First-principles data

fluorine substituting for oxygen in amorphous InGaZnO4 with a low density of 5.53 g/cm³, on O site, pre-defect bond distances 1.98 Å to Zn and 2.15/2.40/2.40 Å to In by hybrid DFT (HSE06) (remark: a learned potential made the glass; not checked against measurements; one site in one model) → Fermi level, counted upwards from the conduction band minimum, at which the ion takes two electrons and parts into a neutral O vacancy and a distant ion (charge +1) 0.43 eV